Computed values

We ran DFT (LDA) on IrRh$_5$ (P4/mmm, tetragonal) and found that its density of states within about 0.2 eV of the Fermi level is 1.233 states/eV per atom.